{"formula": "water-induced Si–Si bond scission in the Si(OH)3-SiH2SiH3 cluster model of silicon in aqueous solution", "case": "pure water, 3 explicit water molecules added, via the associative pathway", "xc": "DLPNO-CCSD(T)/CBS//B3LYP-D4 plus ωB97M-V/SMD solvation", "remark": "this method missed its lab check; the change with temperature is unreliable", "log10 of the Eyring rate per bond in s⁻¹ (80 °C, in pure water)": -3.8, "log10 of the Eyring rate per bond in s⁻¹ (160 °C, in pure water)": -2.4}
{"formula": "cleavage of the Ga–N bond by HF in water for the GaCl2(H2O)-NH2 cluster model of GaN", "case": "3 additional explicit waters, etchant concentration 1 mol/L, via initial coordination of the entering group to the metal", "xc": "PBE0-D3(BJ)/SMD//B3LYP-D4", "remark": "this method missed its lab check; the change with temperature is unreliable; the metal has fewer neighbors than in many solids, so may react far more easily than its film; the metal may hold too few waters; ωB97M-V's barriers on metals are below measured ones", "log10 of the Eyring rate per bond in s⁻¹ (80 °C, 1 mol/L of etchant)": 5.1}
{"formula": "the aqueous cleavage of the Si-O bond of Si(OSiH3)2(OH)-OH (a cluster model of SiO2) by H2PO4⁻", "case": "3 further explicit waters, etchant at 1 mol/L, associative path", "xc": "LC-ωPBE-D3(BJ)/SMD//B3LYP-D4", "remark": "this method missed its lab check; the change with temperature is unreliable", "log10 of the Eyring rate per bond in s⁻¹ (80 °C, 1 mol/L of etchant)": 4.7, "log10 of the Eyring rate per bond in s⁻¹ (160 °C, 1 mol/L of etchant)": 4.3}
{"formula": "the aqueous oxidation of the Si-H bond of SiH2(NH2)-H (a cluster model of hydrogen-rich nitride or polysilazane) by H2O2", "case": "3 further explicit waters, etchant at 1 mol/L, multistep oxidation", "xc": "DLPNO-CCSD(T)/CBS//B3LYP-D4 plus ωB97M-V/SMD solvation", "remark": "this method missed its lab check; the change with temperature is unreliable; probably overstates the barrier, as another protonated group would leave first", "log10 of the Eyring rate per bond in s⁻¹ (80 °C, 1 mol/L of etchant)": 0.3}
{"formula": "acidic hydrolytic cleavage of the Ge-Ge linkage in the Ge cluster model GeH(OH)2-GeH3 with aqueous H3O⁺", "case": "with 3 extra water molecules treated explicitly, 1 mol L⁻¹ etchant, direct pathway involving no adduct", "xc": "PBE0-D3(BJ)/SMD//B3LYP-D4", "remark": "this method missed its lab check; the change with temperature is unreliable; probably too high, as the hydronium must stay beside the bond; ωB97M-V's barriers for Ge and SiGe are far above those from measured etch rates", "log10 of the Eyring rate per bond in s⁻¹ (80 °C, 1 mol/L of etchant)": -16.7, "log10 of the Eyring rate per bond in s⁻¹ (160 °C, 1 mol/L of etchant)": -13.3}
{"formula": "Si-Si bond cleavage in SiF3-SiH(SiH3)2 (a cluster model of silicon) by F⁻ in aqueous solution", "case": "3 extra explicit H2O, [etchant] = 1 M, associative pathway", "xc": "LC-ωPBE-D3(BJ)/SMD//B3LYP-D4", "remark": "this method missed its lab check; the change with temperature is unreliable", "log10 of the Eyring rate per bond in s⁻¹ (80 °C, 1 mol/L of etchant)": 1.6}
{"formula": "cleavage of the Si–O bond by H3PO4 in water for the Si(OH)3-OSi(OH)3 cluster model of SiO2", "case": "6 extra explicit H2O, [etchant] = 1 M, associative pathway", "xc": "ωB97M-V/C-PCM//B3LYP-D4", "remark": "this method missed its lab check; the change with temperature is unreliable", "log10 of the Eyring rate per bond in s⁻¹ (80 °C, 1 mol/L of etchant)": 0.1, "log10 of the Eyring rate per bond in s⁻¹ (160 °C, 1 mol/L of etchant)": 0.1}
{"formula": "F⁻/NH4⁺ attack on the Si–N bond of Si(OSiH3)2(NH2)–NHSiH3 (SiON cluster model) in water", "case": "3 extra explicit H2O, [preassociated etchant] = 1 M, associative mechanism", "xc": "r²SCAN-D4/SMD//B3LYP-D4", "remark": "this method missed its lab check; the change with temperature is unreliable; ωB97M-V's Si-N barriers are far below those from measured etch rates", "log10 of the Eyring rate per bond in s⁻¹ (80 °C, 1 mol/L of preassociated etchant)": 5.5}
{"formula": "aqueous H2O2 with HF oxidizing the Ge-Ge bond of the germanium model cluster GeH2(GeH3)-GeH3", "case": "one-step oxidation mechanism, with 3 additional explicit waters, etchant as a preformed complex at 1 M", "xc": "ωB97M-V/C-PCM//B3LYP-D4", "remark": "this method missed its lab check; B3LYP-D4 and ωB97M-V disagree, so the saddle may be misplaced; probably too high, as this functional overestimates saddles with a long O-O bond; ωB97M-V's barriers for Ge and SiGe are far above those from measured etch rates", "log10 of the Eyring rate per bond in s⁻¹ (25 °C, 1 mol/L of preassociated etchant)": -16.7}
{"formula": "breaking of the germanium–germanium bond in Ge(GeH3)3-GeH3 (a molecular model of germanium) by the HF2⁻ anion with the NH4⁺ cation in water", "case": "with 3 extra waters treated explicitly, 1 mol L⁻¹ preassembled etchant, direct pathway involving no adduct", "xc": "ωB97M-V/C-PCM//B3LYP-D4", "remark": "this method missed its lab check; the change with temperature is unreliable; ωB97M-V's barriers for Ge and SiGe are far above those from measured etch rates", "log10 of the Eyring rate per bond in s⁻¹ (80 °C, 1 mol/L of preassociated etchant)": -14.7}
{"formula": "the aqueous cleavage of the Si-O bond of Si(OH)3-OSi(OSiH3)3 (a cluster model of SiO2) by HF with H3O⁺", "case": "3 further explicit waters, etchant at 1 mol/L, its parts already together, associative path", "xc": "PBE0-D3(BJ)/SMD//B3LYP-D4", "remark": "this method missed its lab check; the change with temperature is unreliable", "log10 of the Eyring rate per bond in s⁻¹ (80 °C, 1 mol/L of preassociated etchant)": 1.8}
{"formula": "the aqueous cleavage of the Ge-Si bond of GeH(OH)2-SiH3 (a cluster model of SiGe) by OH⁻ with N(CH3)4⁺", "case": "3 further explicit waters, etchant at 1 mol/L, its parts already together, associative path", "xc": "r²SCAN-D4/SMD//B3LYP-D4", "remark": "this method missed its lab check; the change with temperature is unreliable; ωB97M-V's barriers for Ge and SiGe are far above those from measured etch rates", "log10 of the Eyring rate per bond in s⁻¹ (80 °C, 1 mol/L of preassociated etchant)": 0.3}
{"formula": "the aqueous cleavage of the B-O bond of BF2-OSi(OH)3 (a cluster model of borosilicate glass) by H3PO4 with H3O⁺", "case": "3 further explicit waters, etchant at 1 mol/L, its parts already together, associative path", "xc": "PBE0-D3(BJ)/SMD//B3LYP-D4", "remark": "this method missed its lab check; the change with temperature is unreliable", "log10 of the Eyring rate per bond in s⁻¹ (80 °C, 1 mol/L of preassociated etchant)": 5.0, "log10 of the Eyring rate per bond in s⁻¹ (160 °C, 1 mol/L of preassociated etchant)": 4.9}
{"formula": "oxidative attack of H2O2 on the Si–Ge bond of the Si(GeH3)(OH)F–GeH3 cluster model of SiGe in water", "case": "multistep oxidation in 1 M etchant with 3 extra explicit solvent waters", "xc": "PBE0-D3(BJ)/SMD//B3LYP-D4", "remark": "this method missed its lab check; the change with temperature is unreliable; ωB97M-V's barriers for Ge and SiGe are far above those from measured etch rates", "log10 of the Eyring rate per bond in s⁻¹ (80 °C, 1 mol/L of etchant)": 1.1}
{"formula": "the aqueous cleavage of the Sn-O bond of Sn(OH)3-OIn(OH)2(H2O) (a cluster model of an oxide of In, Ga, Zn or Sn, such as IGZO or ITO) by H3PO4", "case": "3 further explicit waters, etchant at 1 mol/L, a path on which the metal first binds the new group", "xc": "PBE0-D3(BJ)/SMD//B3LYP-D4", "remark": "this method missed its lab check; the change with temperature is unreliable; the metal has fewer neighbors than in many solids, so may react far more easily than its film; the metal may hold too few waters; ωB97M-V's barriers on metals are below measured ones; forms with a further bridge, which can be much lower, were left out", "log10 of the Eyring rate per bond in s⁻¹ (80 °C, 1 mol/L of etchant)": 3.8}
{"formula": "Si-N bond scission by aqueous HF in SiF3-NHSiF3 (a model cluster for Si3N4)", "case": "3 extra explicit H2O, [etchant] = 1 M, associative pathway", "xc": "r²SCAN-D4/SMD//B3LYP-D4", "remark": "this method missed its lab check; the change with temperature is unreliable; ωB97M-V's Si-N barriers are far below those from measured etch rates", "log10 of the Eyring rate per bond in s⁻¹ (80 °C, 1 mol/L of etchant)": 8.3}
{"formula": "cleavage of the Si–Ge bond by HF in water for the SiH2(GeH3)-GeH3 cluster model of SiGe", "case": "2 extra explicit H2O, [etchant] = 1 M, associative pathway", "xc": "ωB97M-V/C-PCM//B3LYP-D4", "remark": "this method missed its lab check; the change with temperature is unreliable; ωB97M-V's barriers for Ge and SiGe are far above those from measured etch rates", "log10 of the Eyring rate per bond in s⁻¹ (80 °C, 1 mol/L of etchant)": -7.5}
{"formula": "oxidative attack of H2O2 on the Cd–S bond of the Cd(OH)(H2O)2–SH cluster model of CdS in water", "case": "multistep oxidation in 1 M etchant with 3 extra explicit solvent waters", "xc": "LC-ωPBE-D3(BJ)/SMD//B3LYP-D4", "remark": "this method missed its lab check; the change with temperature is unreliable; the metal has fewer neighbors than in many solids, so may react far more easily than its film; the metal may hold too few waters; ωB97M-V's barriers on metals are below measured ones", "log10 of the Eyring rate per bond in s⁻¹ (80 °C, 1 mol/L of etchant)": -11.1}
{"formula": "the aqueous cleavage of the Ge-O bond of Ge(OH)F2-OSiH3 (a cluster model of SiGe's oxide) by H3PO4", "case": "3 further explicit waters, etchant at 1 mol/L, associative path", "xc": "LC-ωPBE-D3(BJ)/SMD//B3LYP-D4", "remark": "this method missed its lab check; the change with temperature is unreliable", "log10 of the Eyring rate per bond in s⁻¹ (80 °C, 1 mol/L of etchant)": 7.2, "log10 of the Eyring rate per bond in s⁻¹ (160 °C, 1 mol/L of etchant)": 6.9}
{"formula": "wet-chemical oxidation of the Ge–Ge bond in the germanium model Ge(GeH3)(OH)2-GeH3 with aqueous Br2 as the oxidant", "case": "+3 explicit H2O, 1 M etchant, 1-step oxidation", "xc": "PBE0-D3(BJ)/SMD//B3LYP-D4", "remark": "this method missed its lab check; the change with temperature is unreliable; ωB97M-V's barriers for Ge and SiGe are far above those from measured etch rates", "log10 of the Eyring rate per bond in s⁻¹ (80 °C, 1 mol/L of etchant)": 3.2}
{"formula": "the aqueous cleavage of the Sn-O bond of Sn(OH)3-OGa(OH)2(H2O) (a cluster model of an oxide of In, Ga, Zn or Sn, such as IGZO or ITO) by HCl", "case": "3 further explicit waters, etchant at 1 mol/L, its parts already together, a path on which the metal first binds the new group", "xc": "PBE0-D3(BJ)/SMD//B3LYP-D4", "remark": "this method missed its lab check; the change with temperature is unreliable; the metal has fewer neighbors than in many solids, so may react far more easily than its film; the metal may hold too few waters; ωB97M-V's barriers on metals are below measured ones; forms with a further bridge, which can be much lower, were left out", "log10 of the Eyring rate per bond in s⁻¹ (80 °C, 1 mol/L of preassociated etchant)": 5.7}
{"formula": "the aqueous cleavage of the Si-N bond of Si(CH3)3-NHSiH3 (a cluster model of SiCN) by water (helped by NH3)", "case": "3 further explicit waters, etchant at 1 mol/L, associative path", "xc": "PBE0-D3(BJ)/SMD//B3LYP-D4", "remark": "this method missed its lab check; the change with temperature is unreliable; ωB97M-V's Si-N barriers are far below those from measured etch rates", "log10 of the Eyring rate per bond in s⁻¹ (80 °C, 1 mol/L of etchant)": -5.8}
{"formula": "cleavage of the Si–O bond by aqueous OH⁻ in the Si(OH)F2-OSiH3 cluster model of SiO2", "case": "4 extra explicit H2O, [etchant] = 1 M, associative pathway", "xc": "ωB97M-V/C-PCM//B3LYP-D4", "remark": "this method missed its lab check; the change with temperature is unreliable", "log10 of the Eyring rate per bond in s⁻¹ (80 °C, 1 mol/L of etchant)": 4.3}
{"formula": "Zr–N bond cleavage in Zr(OH)3-NHZr(OH)3 (a cluster model of an oxidized zirconium nitride surface) by HCl in aqueous solution", "case": "explicit solvation by 3 extra waters, 1 molar etchant in preassociated form, bond from metal to entering group formed first", "xc": "r²SCAN-D4/SMD//B3LYP-D4", "remark": "this method missed its lab check; the change with temperature is unreliable; the metal has fewer neighbors than in many solids, so may react far more easily than its film; the metal may hold too few waters; ωB97M-V's barriers on metals are below measured ones; forms with a further bridge, which can be much lower, were left out", "log10 of the Eyring rate per bond in s⁻¹ (80 °C, 1 mol/L of preassociated etchant)": 6.6}